{"formula": "C14H9NOS", "sg": "No. 4", "xc": "r²SCAN+rVV10", "heat of formation [eV atom⁻¹]": 0.00}
{"formula": "BInLa3", "sg": "No. 221", "xc": "r2SCAN", "heat of formation [eV atom⁻¹]": -0.27}
{"formula": "Au4Ga3SnSr2", "sg": "No. 115", "xc": "r2SCAN", "heat of formation [eV atom⁻¹]": -0.62}
{"formula": "AsHgP", "sg": "No. 1", "xc": "r2SCAN", "heat of formation [eV atom⁻¹]": 0.08}
{"formula": "BaZnSe2", "sg": "P42/m", "xc": "r²SCAN+rVV10", "heat of formation [eV atom⁻¹]": -1.47}
{"formula": "Au2InLu2", "sg": "No. 127", "xc": "r2SCAN", "heat of formation [eV atom⁻¹]": -0.87}
{"formula": "Bi2Ge2Y5", "sg": "No. 64", "xc": "r²SCAN+rVV10", "heat of formation [eV atom⁻¹]": -1.05}
{"formula": "Au2Ba6Mg", "sg": "No. 71", "xc": "r2SCAN", "heat of formation [eV atom⁻¹]": -0.38}
{"formula": "Br2Rb2S2U", "sg": "No. 139", "xc": "r²SCAN+rVV10", "heat of formation [eV atom⁻¹]": -1.83}
{"formula": "Bi2FeHf4", "sg": "No. 140", "xc": "r2SCAN", "heat of formation [eV atom⁻¹]": -0.28}
{"formula": "CuNaPbS2", "sg": "No. 13", "xc": "r2SCAN", "heat of formation [eV atom⁻¹]": -0.69}
{"formula": "Ac2CuO8Os", "sg": "No. 2", "xc": "r2SCAN", "heat of formation [eV atom⁻¹]": -2.11}
{"formula": "Cs3F9Hg2K", "sg": "No. 164", "xc": "r2SCAN", "heat of formation [eV atom⁻¹]": -2.31}
{"formula": "Al2CeZn2", "sg": "No. 139", "xc": "r2SCAN", "heat of formation [eV atom⁻¹]": -0.47}
{"formula": "C17H18O3", "sg": "No. 2", "xc": "r²SCAN+rVV10", "heat of formation [eV atom⁻¹]": -0.16}
{"formula": "Na2Cr3NbSe8", "sg": "P2/m", "xc": "r2SCAN", "heat of formation [eV atom⁻¹]": -0.99}
{"formula": "Ba2BrN", "sg": "No. 160", "xc": "r²SCAN+rVV10", "heat of formation [eV atom⁻¹]": -1.50}
{"formula": "Cu5Ge2Mn", "sg": "No. 123", "xc": "r2SCAN", "heat of formation [eV atom⁻¹]": 0.01}
{"formula": "LiCm2RuO6", "sg": "No. 14", "xc": "r2SCAN", "heat of formation [eV atom⁻¹]": -2.59}
{"formula": "CuZn5", "sg": "No. 38", "xc": "r2SCAN", "heat of formation [eV atom⁻¹]": -0.06}
{"formula": "C2In2TiV3", "sg": "No. 156", "xc": "r2SCAN", "heat of formation [eV atom⁻¹]": -0.52}
{"formula": "C11H11IN4O", "sg": "No. 2", "xc": "r²SCAN+rVV10", "heat of formation [eV atom⁻¹]": -0.10}
{"formula": "CaIrO3", "sg": "P6322", "xc": "r2SCAN", "heat of formation [eV atom⁻¹]": -1.82}
{"formula": "C12H14O6", "sg": "No. 14", "xc": "r²SCAN+rVV10", "heat of formation [eV atom⁻¹]": -0.43}
{"formula": "CuSO4", "sg": "P-1", "experiment": "CuSO4 (chalcocyanite, Pnma): formation enthalpy -184.36 kcal/mol", "xc": "r2SCAN", "heat of formation [eV atom⁻¹]": -1.20}
{"formula": "C10H6Cl6N2Zn", "sg": "No. 117", "xc": "r²SCAN+rVV10", "heat of formation [eV atom⁻¹]": -0.24}
{"formula": "AlPdRhTi", "sg": "No. 119", "xc": "r2SCAN", "heat of formation [eV atom⁻¹]": -0.90}
{"formula": "F9Li4Zn2", "sg": "No. 165", "xc": "r2SCAN", "heat of formation [eV atom⁻¹]": -2.70}
{"formula": "Al5Ge5Ta2", "sg": "No. 63", "xc": "r2SCAN", "heat of formation [eV atom⁻¹]": -0.12}
{"formula": "LaMg5P4", "sg": "No. 164", "xc": "r2SCAN", "heat of formation [eV atom⁻¹]": -0.97}
{"formula": "CrRh5Ga4", "sg": "Pmmm", "xc": "r2SCAN", "heat of formation [eV atom⁻¹]": -0.62}
{"formula": "F9K3PdZn2", "sg": "No. 164", "xc": "r2SCAN", "heat of formation [eV atom⁻¹]": -2.58}